{"formula": "[Ru(C6H6O7)(H2O)4]⁺ in aqueous solution", "case": "octahedral, doublet, ligand bound by 1 alcohol O and 1 carboxyl O, protonated at carboxyl O ×2; ligand, in any protonation state: citrate", "xc": "B3LYP-D4/C-PCM with no outer waters", "O-H bond length of the most positive H [Å]": 0.972, "zero-point energy [kJ/mol]": 615.2, "coordination number of Ru": 6}
{"formula": "[Fe(NH3)3(H2O)3]³⁺(aq)", "case": "sextet state, octahedral geometry", "xc": "B3LYP-D4/C-PCM with no outer waters", "O-H bond length of the most positive H [Å]": 0.973, "zero-point energy [kJ/mol]": 497.2, "coordination number of Fe": 6}
{"formula": "[Hf(O2)(OH)4(H2O)]2− in water", "case": "distorted pentagonal bipyramidal, singlet, ligand bound by 2 O; ligand, in any protonation state: peroxide", "xc": "B3LYP-D4/C-PCM with no outer waters", "O-H bond length of the most positive H [Å]": 0.971, "zero-point energy [kJ/mol]": 201.8, "coordination number of Hf": 7}
{"formula": "aqueous species Mn(NH3)5(H2O)²⁺", "case": "sextet state, octahedral geometry", "xc": "B3LYP-D4/C-PCM with no outer waters", "O-H bond length of the most positive H [Å]": 0.970, "zero-point energy [kJ/mol]": 550.7, "coordination number of Mn": 6}
{"formula": "monoanion [Ta(HPO4)(OH)4(H2O)]⁻ in water solution", "case": "octahedral, singlet, ligand bound by 1 phosphoryl O, protonated at phosphoryl O; ligand, in any protonation state: phosphate", "xc": "B3LYP-D4/C-PCM with no outer waters", "O-H bond length of the most positive H [Å]": 0.970, "zero-point energy [kJ/mol]": 271.1, "coordination number of Ta": 6}
{"formula": "neutral complex [Ru(HO2)(OH)3(H2O)2] in water", "case": "octahedral, triplet, ligand bound by 1 O, protonated at O; ligand, in any protonation state: peroxide", "xc": "B3LYP-D4/C-PCM with no outer waters", "O-H bond length of the most positive H [Å]": 0.973, "zero-point energy [kJ/mol]": 281.4, "coordination number of Ru": 6}
{"formula": "aqueous species Cu(C2H4N4)(H2O)5²⁺", "case": "octahedral, doublet, ligand bound by 1 ring N, protonated at ring N; ligand, in any protonation state: 3-amino-1,2,4-triazole", "xc": "B3LYP-D4/C-PCM with no outer waters", "O-H bond length of the most positive H [Å]": 0.973, "zero-point energy [kJ/mol]": 526.7, "coordination number of Cu": 6}
{"formula": "neutral complex [Hf(HO2)2(OH)2(H2O)2] in water", "case": "distorted pentagonal bipyramidal, singlet, ligand bound by 2 O and 1 OH, protonated at O and coordinated O; ligand, in any protonation state: peroxide", "xc": "B3LYP-D4/C-PCM with no outer waters", "O-H bond length of the most positive H [Å]": 0.972, "zero-point energy [kJ/mol]": 283.3, "coordination number of Hf": 7}
{"formula": "aqueous [Ru(C4H4O6)(H2O)4]⁺", "case": "octahedral, doublet, ligand bound by 1 alcohol O and 1 carboxyl O, protonated at alcohol O and carboxyl O; ligand, in any protonation state: L-tartrate", "xc": "B3LYP-D4/C-PCM with no outer waters", "O-H bond length of the most positive H [Å]": 0.973, "zero-point energy [kJ/mol]": 513.9, "coordination number of Ru": 6}
{"formula": "monoanion [RuO4(OH)]⁻ in water solution", "case": "distorted trigonal bipyramidal, singlet", "xc": "B3LYP-D4/C-PCM with no outer waters", "O-H bond length of the most positive H [Å]": 0.969, "zero-point energy [kJ/mol]": 64.3, "coordination number of Ru": 5}
{"formula": "aqueous species Pt(C2H8N2)(H2O)2²⁺", "case": "square planar, singlet, ligand bound by 2 amine N; ligand, in any protonation state: ethylenediamine", "xc": "B3LYP-D4/C-PCM with no outer waters", "O-H bond length of the most positive H [Å]": 0.975, "zero-point energy [kJ/mol]": 443.0, "coordination number of Pt": 4}
{"formula": "MoO2F(OH)3³⁻ (aq)", "case": "spin doublet, distorted octahedral coordination", "xc": "B3LYP-D4/C-PCM with no outer waters", "O-H bond length of the most positive H [Å]": 0.968, "zero-point energy [kJ/mol]": 115.8, "coordination number of Mo": 6}
{"formula": "aqueous species Pt(H2O)4²⁺", "case": "four-coordinate square planar, total spin 0", "xc": "B3LYP-D4/C-PCM with no outer waters", "O-H bond length of the most positive H [Å]": 0.976, "zero-point energy [kJ/mol]": 272.6, "harmonic wavenumber of the symmetric stretch of the bonds to Pt [cm-1]": 499, "coordination number of Pt": 4}
{"formula": "[VOF(OH)(H2O)3]⁺ in aqueous solution", "case": "S = 0 state in a distorted octahedral environment", "xc": "B3LYP-D4/C-PCM with no outer waters", "O-H bond length of the most positive H [Å]": 0.973, "zero-point energy [kJ/mol]": 248.7, "coordination number of V": 6}
{"formula": "aqueous [Ge(C2H3O2)(OH)4]⁻", "case": "trigonal bipyramidal, singlet, ligand bound by 1 carboxyl O; ligand, in any protonation state: acetate", "xc": "B3LYP-D4/C-PCM with no outer waters", "O-H bond length of the most positive H [Å]": 0.970, "zero-point energy [kJ/mol]": 276.7, "coordination number of Ge": 5}
{"formula": "neutral complex [MoOF3(OH)(H2O)] in water", "case": "S = 0 state in a distorted octahedral environment", "xc": "B3LYP-D4/C-PCM with no outer waters", "O-H bond length of the most positive H [Å]": 0.976, "zero-point energy [kJ/mol]": 124.8, "coordination number of Mo": 6}
{"formula": "neutral complex [MoO2(C9H6NO)(OH)(H2O)] in water", "case": "distorted octahedral, singlet, ligand bound by 1 phenolic O and 1 ring N; ligand, in any protonation state: 8-hydroxyquinolinate", "xc": "B3LYP-D4/C-PCM with no outer waters", "O-H bond length of the most positive H [Å]": 0.971, "zero-point energy [kJ/mol]": 458.9, "coordination number of Mo": 6}
{"formula": "neutral complex [ReO3Cl(H2O)2] in water", "case": "S = 0 state in a distorted octahedral environment", "xc": "B3LYP-D4/C-PCM with no outer waters", "O-H bond length of the most positive H [Å]": 0.973, "zero-point energy [kJ/mol]": 160.3, "coordination number of Re": 6}
{"formula": "aqueous [Ga(NH3)5(H2O)]³⁺", "case": "octahedral, singlet", "xc": "B3LYP-D4/C-PCM with no outer waters", "O-H bond length of the most positive H [Å]": 0.972, "zero-point energy [kJ/mol]": 578.0, "coordination number of Ga": 6}
{"formula": "[Cd(C3H3N2)(H2O)5]⁺ in aqueous solution", "case": "octahedral, singlet, ligand bound by 1 ring N; ligand, in any protonation state: pyrazole", "xc": "B3LYP-D4/C-PCM with no outer waters", "O-H bond length of the most positive H [Å]": 0.971, "zero-point energy [kJ/mol]": 470.3, "coordination number of Cd": 6}
{"formula": "aqueous species V(OH)(H2O)5²⁺", "case": "S = 1 state in an octahedral environment", "xc": "B3LYP-D4/C-PCM with no outer waters", "O-H bond length of the most positive H [Å]": 0.972, "zero-point energy [kJ/mol]": 360.3, "coordination number of V": 6}
{"formula": "aqueous [SiO2(OH)2]²⁻", "case": "tetrahedral, singlet", "xc": "B3LYP-D4/C-PCM with no outer waters", "O-H bond length of the most positive H [Å]": 0.967, "zero-point energy [kJ/mol]": 88.7, "coordination number of Si": 4}
{"formula": "aqueous species Co(C2H3N3)2(H2O)4²⁺", "case": "octahedral, quartet, ligand bound by 2 ring N, protonated at ring N ×2; ligand, in any protonation state: 1,2,4-triazole", "xc": "B3LYP-D4/C-PCM with no outer waters", "O-H bond length of the most positive H [Å]": 0.971, "zero-point energy [kJ/mol]": 584.6, "coordination number of Co": 6}
{"formula": "aqueous species Fe(C3H4N2)(OH)(H2O)4²⁺", "case": "octahedral, sextet, ligand bound by 1 ring N, protonated at ring N; ligand, in any protonation state: pyrazole", "xc": "B3LYP-D4/C-PCM with no outer waters", "O-H bond length of the most positive H [Å]": 0.973, "zero-point energy [kJ/mol]": 483.7, "coordination number of Fe": 6}